Computed values

Bi₂NiTi₄ (#140)
functional: r2SCAN
calculated band-gap energy: 0.0 eV